Computed values

HSE06 hybrid DFT gives CaTa3ON5 in Iba2 a computed band gap of 1.1 eV.